Simulation summary

* tetragonal Rb₂MnF₅ in P4/mmm, No. 123: r2SCAN+U net magnetization 0.00 Bohr magnetons per atom
* monoclinic Rb₂UZr₂Se₆ in C2/m, No. 12: r2SCAN+rVV10 net magnetization 0.34 Bohr magnetons per atom
* tetragonal triiron aluminide (Fe₃Al) in I4/mmm, No. 139: r2SCAN meta-GGA net magnetization 1.86 Bohr magnetons per atom; vs measured: Fe3Al (Fm-3m): saturation moment per atom = 1.3 μB
* orthorhombic CaFeOSe in Cmc2₁, No. 36: r2SCAN meta-GGA net magnetization 0.00 Bohr magnetons per atom
* rhombohedral CsGdTe₃O₈ in R3̄, No. 148: r2SCAN meta-GGA net magnetization 0.54 Bohr magnetons per atom
* trigonal LiGaUCl₆ in P3̄1c, No. 163: r2SCAN+U net magnetization 0.22 Bohr magnetons per atom
* rhombohedral Zn₂InCr₃S₈ in R3̄m, No. 166: r2SCAN meta-GGA net magnetization 0.00 Bohr magnetons per atom
* hexagonal Cu₂U₃S₇ in P6₃, No. 173: r2SCAN meta-GGA net magnetization 0.50 Bohr magnetons per atom